Calculated properties

Mg2O(CN2) in C2/m; r²SCAN+rVV10; heat of formation -1.5 eV atom⁻¹
IrPtSnSiSb in P2_1; r²SCAN+rVV10; heat of formation -0.5 eV atom⁻¹
YTiN in Pmmn; r²SCAN; heat of formation -1.3 eV atom⁻¹
LaSc3Si3 in P2_1/c; r²SCAN; heat of formation -0.8 eV atom⁻¹
Ti3Ag2Ge3 in C2/m, treated as non-magnetic; r²SCAN; heat of formation -0.4 eV atom⁻¹
Li3NbO3 in R3, no spin; r²SCAN; heat of formation -2.2 eV atom⁻¹
Sr2Cu(PO4)2 in C2/m; r²SCAN+U; heat of formation -2.8 eV atom⁻¹
Mn4Ga3Ge in P4/mmm; r²SCAN; heat of formation -0.2 eV atom⁻¹